Simulation summary

* amorphous phase of InGaZnO4 (3 K/ps quench), O atom (bonded to 1 Ga and 3 Zn; 3.10 Å from the defect) at an O vacancy holding one H (charge -1; as H on metal; the missing O was bonded to 2 Ga and 1 Zn; nearest metals Ga at 1.6 Å, Zn at 1.7 Å, Ga at 2.1 Å, Ga at 3.1 Å and Zn at 3.5 Å): r2SCAN meta-GGA (remark: not checked against measurements; a learned potential made the glass; it may ionize in a larger cell; metals trap two of the electrons, and in HSE06 such forms are almost never as stable as charge +1; without the cell's charged background, about 0.2 eV higher per unit of positive charge; with the core hole its sign may differ) initial-state chemical shift of the O 1s binding energy from its mean in the defect-free film -0.02 eV, initial-state oxygen 1s core-electron binding energy minus that of the same atom without the defect -0.33 eV